Calculated properties

| compound | symmetry | system | functional | remark | result |
|---|---|---|---|---|---|
| tetragonal MgRh2PdB | P4/mmm, no. 123 | - | DFT-r2SCAN | - | unit-cell edge length a 4.083 angstrom; cell length c 4.125 angstrom |
| tetragonal DyVO4 (dysprosium vanadate) | I41/a, no. 88 | (001) surface, 5.6 Å thin film | SCAN+rVV10 | - | total magnetic moment per atom 0.8 μB per atom |
| tetragonal ZrTiSi2Se2 | P4mm, no. 99 | neutral missing Zr atom (v_Zr), 48-atom supercell, elemental reference states | MACE-MPA-0 (machine-learned potential) | doubtful: it relaxed to a cell whose proportions differ from the given one's by over 8% | formation energy 4.0 eV |
| tetragonal ScZrRuIn (110) surface | P4mm, no. 99 | 9.1 Å thin film | PET-MAD-S 1.6 (machine-learned potential) | - | surface energy 1.5 J m-2 |
| monoclinic Mn4Fe8CoNi | C2, no. 5 | - | DFT-r2SCAN | - | calculated VBM–CBM gap 0.0 eV |
| orthorhombic MgCdZnSe3 | Imm2, no. 44 | neutral H interstitial (H_i), supercell size: 30 atoms | DFT-HSE06 | doubtful | calculated largest eigenvalue gap in the neighborhood of the Fermi level 1.321 eV |
| monoclinic Ta4Nb4AsP7 | Cm, no. 8 | neutral missing Nb atom (v_Nb) (site 4 of 4), 32-atom supercell, elemental reference states | PET-OMAD-S (machine-learned potential) | - | formation energy 3.8 eV |
| orthorhombic Sr2PdAuIn4 | Amm2, no. 38 | - | DFT-r2SCAN | - | E_f -0.7 eV per atom |
| tetragonal Mg3Cd3Zn2S8 | P-4, no. 81 | neutral Zn interstitial (Zn_i), 32-atom supercell, elemental reference states | mBEEF | doubtful: it includes the strain energy of another functional's geometry | formation energy 3.1 eV |
| trigonal NbCoTe2 | P3m1, no. 156 | - | r²SCAN+rVV10 | - | unit-cell edge length a 3.987 angstrom; cell length c 6.886 angstrom |
| SrNi3Si2 | P63/mmc | - | WC | - | density of states within about 0.4 eV of the Fermi energy 0.500 states/eV per atom |
| AgBrCl | - | neutral missing Ag atom (v_Ag) in a sheet, supercell size: 36 atoms | DFT-r2SCAN | - | vertical distance between the top and bottom atoms 3.359 angstrom; mean outward NN displacement Δr around the defect 0.033 angstrom; maximum displacement of a host atom from its unrelaxed position 0.162 angstrom |